Calculated properties

Q: What does G0W0@ωB97X-D3(BJ)//ωB97X-D3(BJ) give for gaseous Mo(NtBu)Me2 (name: (tert-butylimido)dimethylmolybdenum) (remark: not checked against measurements)?
A: The binding energy of occupied level 1 (counted from the highest, with levels of like energy grouped) is 7.8 eV, the binding energy of occupied level 2 (counted from the highest, with levels of like energy grouped) is 7.9 eV, the binding energy of occupied level 3 (counted from the highest, with levels of like energy grouped) is 8.6 eV, the binding energy of occupied level 4 (counted from the highest, with levels of like energy grouped) is 10.0 eV, the binding energy of occupied level 5 (counted from the highest, with levels of like energy grouped) is 10.1 eV and the binding energy of occupied level 6 (counted from the highest, with levels of like energy grouped) is 10.3 eV.

Task: estimate the G0W0@ωB97X-D3(BJ)//ωB97X-D3(BJ) result for gaseous ZnH(OEt) (name: ethoxohydridozinc).
Answer: binding energy of occupied level 1 (counted from the highest, with levels of like energy grouped) 9.8 eV

Q: What does G0W0@ωB97X-D3(BJ)//ωB97X-D3(BJ) give for gaseous CClBr2I (name: dibromochloroiodomethane)?
A: The binding energy of occupied level 1 (counted from the highest, with levels of like energy grouped) is 10.0 eV, the binding energy of occupied level 2 (counted from the highest, with levels of like energy grouped) is 10.7 eV, the binding energy of occupied level 3 (counted from the highest, with levels of like energy grouped) is 11.0 eV, the binding energy of occupied level 4 (counted from the highest, with levels of like energy grouped) is 11.3 eV, the binding energy of occupied level 5 (counted from the highest, with levels of like energy grouped) is 12.4 eV and the binding energy of occupied level 6 (counted from the highest, with levels of like energy grouped) is 15.1 eV.

Q: What does G0W0@ωB97X-D3(BJ)//ωB97X-D3(BJ) give for gaseous CF3I (name: trifluoroiodomethane)?
A: The binding energy of occupied level 1 (counted from the highest, with levels of like energy grouped) is 10.8 eV, the binding energy of occupied level 2 (counted from the highest, with levels of like energy grouped) is 13.2 eV, the binding energy of occupied level 3 (counted from the highest, with levels of like energy grouped) is 15.8 eV, the binding energy of occupied level 4 (counted from the highest, with levels of like energy grouped) is 16.4 eV, the binding energy of occupied level 5 (counted from the highest, with levels of like energy grouped) is 17.4 eV and the binding energy of occupied level 6 (counted from the highest, with levels of like energy grouped) is 19.2 eV.

Task: estimate the G0W0@ωB97X-D3(BJ)//ωB97X-D3(BJ) result for gaseous Cr(PF3)2 (name: bis(trifluorophosphine)chromium) (remark: not checked against measurements).
Answer: binding energy of occupied level 1 (counted from the highest, with levels of like energy grouped) 6.4 eV, binding energy of occupied level 2 (counted from the highest, with levels of like energy grouped) 7.4 eV, binding energy of occupied level 3 (counted from the highest, with levels of like energy grouped) 8.3 eV, binding energy of occupied level 4 (counted from the highest, with levels of like energy grouped) 8.6 eV, binding energy of occupied level 5 (counted from the highest, with levels of like energy grouped) 8.8 eV and binding energy of occupied level 6 (counted from the highest, with levels of like energy grouped) 11.9 eV

Task: estimate the G0W0@ωB97X-D3(BJ)//ωB97X-D3(BJ) result for gaseous NbO(NH2) (name: amidooxoniobium) (remark: not checked against measurements).
Answer: binding energy of occupied level 1 (counted from the highest, with levels of like energy grouped) 7.1 eV, binding energy of occupied level 2 (counted from the highest, with levels of like energy grouped) 7.6 eV, binding energy of occupied level 3 (counted from the highest, with levels of like energy grouped) 10.1 eV, binding energy of occupied level 4 (counted from the highest, with levels of like energy grouped) 11.6 eV, binding energy of occupied level 5 (counted from the highest, with levels of like energy grouped) 11.9 eV and binding energy of occupied level 6 (counted from the highest, with levels of like energy grouped) 12.1 eV

Q: What does G0W0@ωB97X-D3(BJ)//ωB97X-D3(BJ) give for gaseous Ge(OH)(OtBu) (name: (tert-butoxo)(hydroxo)germanium)?
A: The binding energy of occupied level 1 (counted from the highest, with levels of like energy grouped) is 9.6 eV, the binding energy of occupied level 2 (counted from the highest, with levels of like energy grouped) is 10.4 eV, the binding energy of occupied level 3 (counted from the highest, with levels of like energy grouped) is 11.8 eV, the binding energy of occupied level 4 (counted from the highest, with levels of like energy grouped) is 11.9 eV, the binding energy of occupied level 5 (counted from the highest, with levels of like energy grouped) is 12.3 eV and the binding energy of occupied level 6 (counted from the highest, with levels of like energy grouped) is 12.8 eV.

Q: What does G0W0@ωB97X-D3(BJ)//ωB97X-D3(BJ) give for gaseous GaH2Br (name: bromodihydridogallium)?
A: The binding energy of occupied level 1 (counted from the highest, with levels of like energy grouped) is 10.5 eV.

Q: What does G0W0@ωB97X-D3(BJ)//ωB97X-D3(BJ) give for gaseous SiH2(NMe2)2 (name: bis(dimethylamino)silane)?
A: The binding energy of occupied level 1 (counted from the highest, with levels of like energy grouped) is 8.7 eV, the binding energy of occupied level 2 (counted from the highest, with levels of like energy grouped) is 11.9 eV, the binding energy of occupied level 3 (counted from the highest, with levels of like energy grouped) is 12.4 eV, the binding energy of occupied level 4 (counted from the highest, with levels of like energy grouped) is 13.1 eV, the binding energy of occupied level 5 (counted from the highest, with levels of like energy grouped) is 13.9 eV and the binding energy of occupied level 6 (counted from the highest, with levels of like energy grouped) is 14.5 eV.

Q: What does G0W0@ωB97X-D3(BJ)//ωB97X-D3(BJ) give for gaseous AsMe2(OtBu) (name: (tert-butoxy)dimethylarsine)?
A: The binding energy of occupied level 1 (counted from the highest, with levels of like energy grouped) is 8.7 eV, the binding energy of occupied level 2 (counted from the highest, with levels of like energy grouped) is 9.7 eV, the binding energy of occupied level 3 (counted from the highest, with levels of like energy grouped) is 11.0 eV, the binding energy of occupied level 4 (counted from the highest, with levels of like energy grouped) is 11.5 eV, the binding energy of occupied level 5 (counted from the highest, with levels of like energy grouped) is 12.5 eV and the binding energy of occupied level 6 (counted from the highest, with levels of like energy grouped) is 12.8 eV.

Task: estimate the G0W0@ωB97X-D3(BJ)//ωB97X-D3(BJ) result for gaseous Pt(MeCp)Me2 (name: dimethyl(methylcyclopentadienyl)platinum) (remark: not checked against measurements).
Answer: binding energy of occupied level 1 (counted from the highest, with levels of like energy grouped) 6.9 eV, binding energy of occupied level 2 (counted from the highest, with levels of like energy grouped) 8.2 eV, binding energy of occupied level 3 (counted from the highest, with levels of like energy grouped) 8.6 eV, binding energy of occupied level 4 (counted from the highest, with levels of like energy grouped) 8.7 eV, binding energy of occupied level 5 (counted from the highest, with levels of like energy grouped) 9.0 eV and binding energy of occupied level 6 (counted from the highest, with levels of like energy grouped) 9.3 eV

Q: What does G0W0@ωB97X-D3(BJ)//ωB97X-D3(BJ) give for gaseous MoO(Me-amd) (name: (N,N'-dimethylacetamidinato)oxomolybdenum) (remark: not checked against measurements)?
A: The binding energy of occupied level 1 (counted from the highest, with levels of like energy grouped) is 6.7 eV, the binding energy of occupied level 2 (counted from the highest, with levels of like energy grouped) is 7.4 eV, the binding energy of occupied level 3 (counted from the highest, with levels of like energy grouped) is 8.3 eV, the binding energy of occupied level 4 (counted from the highest, with levels of like energy grouped) is 8.7 eV, the binding energy of occupied level 5 (counted from the highest, with levels of like energy grouped) is 9.0 eV and the binding energy of occupied level 6 (counted from the highest, with levels of like energy grouped) is 10.5 eV.

Task: estimate the G0W0@ωB97X-D3(BJ)//ωB97X-D3(BJ) result for gaseous BFCl (name: chlorofluoroboron) (remark: not checked against measurements).
Answer: binding energy of occupied level 1 (counted from the highest, with levels of like energy grouped) 9.7 eV, binding energy of occupied level 2 (counted from the highest, with levels of like energy grouped) 13.1 eV, binding energy of occupied level 3 (counted from the highest, with levels of like energy grouped) 13.2 eV, binding energy of occupied level 4 (counted from the highest, with levels of like energy grouped) 13.3 eV, binding energy of occupied level 5 (counted from the highest, with levels of like energy grouped) 15.8 eV and binding energy of occupied level 6 (counted from the highest, with levels of like energy grouped) 16.4 eV

Task: estimate the G0W0@ωB97X-D3(BJ)//ωB97X-D3(BJ) result for gaseous MoSCl3 (name: trichlorosulfidomolybdenum) (remark: not checked against measurements).
Answer: binding energy of occupied level 1 (counted from the highest, with levels of like energy grouped) 8.6 eV, binding energy of occupied level 2 (counted from the highest, with levels of like energy grouped) 10.9 eV, binding energy of occupied level 3 (counted from the highest, with levels of like energy grouped) 11.0 eV, binding energy of occupied level 4 (counted from the highest, with levels of like energy grouped) 11.6 eV, binding energy of occupied level 5 (counted from the highest, with levels of like energy grouped) 12.0 eV and binding energy of occupied level 6 (counted from the highest, with levels of like energy grouped) 12.1 eV

Q: What does G0W0@ωB97X-D3(BJ)//ωB97X-D3(BJ) give for gaseous AsF (name: arsenic monofluoride) (remark: not checked against measurements)?
A: The binding energy of occupied level 1 (counted from the highest, with levels of like energy grouped) is 9.5 eV, the binding energy of occupied level 2 (counted from the highest, with levels of like energy grouped) is 14.2 eV, the binding energy of occupied level 3 (counted from the highest, with levels of like energy grouped) is 15.0 eV, the binding energy of occupied level 4 (counted from the highest, with levels of like energy grouped) is 15.3 eV, the binding energy of occupied level 5 (counted from the highest, with levels of like energy grouped) is 15.7 eV and the binding energy of occupied level 6 (counted from the highest, with levels of like energy grouped) is 19.1 eV.

Q: What does G0W0@ωB97X-D3(BJ)//ωB97X-D3(BJ) give for gaseous TiCl2(OH) (name: dichloro(hydroxo)titanium) (remark: not checked against measurements)?
A: The binding energy of occupied level 1 (counted from the highest, with levels of like energy grouped) is 9.1 eV, the binding energy of occupied level 2 (counted from the highest, with levels of like energy grouped) is 11.6 eV, the binding energy of occupied level 3 (counted from the highest, with levels of like energy grouped) is 12.1 eV, the binding energy of occupied level 4 (counted from the highest, with levels of like energy grouped) is 12.6 eV, the binding energy of occupied level 5 (counted from the highest, with levels of like energy grouped) is 13.2 eV and the binding energy of occupied level 6 (counted from the highest, with levels of like energy grouped) is 13.2 eV.